First-principles data

We ran RPBE on r2SCAN geometries on the In primary knock-on atom (PKA) in ordered In0.5Ga0.5As (single 18.8 eV PKA trajectory in CuAu-ordered zinc blende, 144-atom cell, T = 0 K, struck atom bonded to 4 As, kicked about 3° off [001] and 50° from the nearest bond, line passing 2.0 Å from the As atom 1.7 Å ahead) (remark: not checked against measurements) and found that its stored energy of the relaxed damage is 4.45 eV.

We ran PBEsol on r2SCAN geometries on the W primary knock-on atom (PKA) in WS2 (2H stacking, CN = 6 (S), 150-atom cell, 0 K, cell parameters from r2SCAN+rVV10, launched about 3° from a bond line but away from the bonded atom, 42° off the nearest bond, 47° to c, miss distance 1.3 Å from the S atom 3.8 Å in front, one MD trajectory, 20.6 eV PKA) (remark: not checked against measurements) and found that its stored energy of the relaxed damage is 9.25 eV.

When the C primary knock-on atom (PKA) in SiC (P63mc) (4H polytype, PKA on one of the inequivalent sites, coordinated by 4 Si, 192-atom supercell at 0 K, recoil direction about 3° from [10-10] and 59° from the direction to a bonded neighbor, impact parameter 0.7 Å with the Si atom 3.5 Å ahead) is calculated with r2SCAN molecular dynamics (remark: not checked against measurements), the stored energy of the relaxed damage for a recoil energy of 35.7 eV is 11.59 eV.

When the Sb primary knock-on atom (PKA) in GaSb (F-43m) (144-atom simulation box at 0 K, one trajectory at recoil energy 15.7 eV, 4 bonded Ga neighbours, knock-on along [0.17 -1 0.01] at 48° to the direction towards one of them, Ga atom 4.8 Å forward along the recoil axis and 1.8 Å off it) is calculated with HSE06 on r2SCAN geometries (remark: not checked against measurements), the stored energy of the relaxed damage is 1.56 eV.

When the N primary knock-on atom (PKA) in Si2N2O (sinoite structure, axes c < b < a, PKA bonded to 3 Si, 200-atom supercell, 0 K, recoil about 3° off [-100] and 76° from the nearest bond direction, impact parameter 0.2 Å to the N atom 3.9 Å ahead, single trajectory at 18.8 eV PKA energy) is calculated with r2SCAN meta-GGA (remark: not checked against measurements), the stored energy of the relaxed damage is 8.21 eV.

We ran RPBE on r2SCAN geometries on the Al primary knock-on atom (PKA) in AlF3 (176-atom α-AlF3 supercell at 0 K, 6-fold F-coordinated recoil atom, direction ≈ [11-20] + 3°, 38° to the nearest bond, b = 0.2 Å for the Al atom 4.8 Å ahead, one trajectory, T_recoil = 61.6 eV) (remark: not checked against measurements) and found that its stored energy of the relaxed damage is 10.84 eV.

When the O primary knock-on atom (PKA) in HfO2 (192-atom baddeleyite supercell (monoclinic, a < b < c, β = 99°) at 0 K, recoiling atom bonded to 3 Hf, launched along [-0.48 0.21 1] 46° away from a bonded-neighbour direction, passing the O atom 2.5 Å ahead at 1.1 Å, one trajectory, recoil energy 88.7 eV) is calculated with PBEsol on r2SCAN geometries (remark: not checked against measurements), the stored energy of the relaxed damage is 4.85 eV.

When the Sb primary knock-on atom (PKA) in Sb2Te3 (tetradymite, CN = 6 (Te), 140-atom cell, T = 0 K, r2SCAN+rVV10 cell parameters, knock-on direction ≈3° off [0001] and 53° off the line to a bonded neighbour, straight path missing the Te atom 4.8 Å ahead by 2.2 Å, E_PKA = 4.38 eV, single trajectory) is calculated with r2SCAN meta-GGA (remark: not checked against measurements), the stored energy of the relaxed damage is 1.10 eV.

When the O primary knock-on atom (PKA) in ZnGaInO4 (layered Ga/Zn-ordered structure (b < a < c), PKA bonded to 1 Ga and 3 In, 182-atom supercell at 0 K, recoil along [1 -0.25 -0.31], 65° from aiming at a bonded neighbour, passing 0.7 Å from the O atom 4.5 Å ahead) is calculated with r2SCAN molecular dynamics (remark: not checked against measurements; may depend on the k-points and the cell's size), the stored energy of the relaxed damage for a recoil energy of 13.1 eV is 6.21 eV and the stored energy of the relaxed damage for a recoil energy of 14.3 eV is 6.21 eV.

When a recoiling Ga atom in GaN (P63mc) (wurtzite structure, bonded to 4 N, 192-atom cell at 0 K, kicked about 3° off [0001], 3° from pointing at a bonded neighbour, on a line that passes 0.1 Å from the N atom 1.9 Å ahead) is calculated with r2SCAN molecular dynamics (remark: not checked against measurements), the stored energy of the relaxed damage for a recoil energy of 42.8 eV is 8.15 eV.

When the N primary knock-on atom (PKA) in BN (F-43m) (29.7 eV PKA bonded to 4 B, 184-atom supercell, 0 K, recoil along [1 0.08 0.09], 55° from the direction to a bonded neighbor, impact parameter 0.5 Å relative to the N atom 3.6 Å ahead, single trajectory) is calculated with HSE06 on r2SCAN geometries (remark: not checked against measurements), the stored energy of the relaxed damage is 15.38 eV.

We ran HSE06 on r2SCAN geometries on the Al primary knock-on atom (PKA) in AlAs (F-43m) (17.2 eV PKA bonded to 4 As, 144-atom supercell, 0 K, recoil along [1 1 0.17], 28° from the direction to a bonded neighbor, impact parameter 0.5 Å relative to the Al atom 4.0 Å ahead, single trajectory) (remark: not checked against measurements) and found that its stored energy of the relaxed damage is 5.48 eV.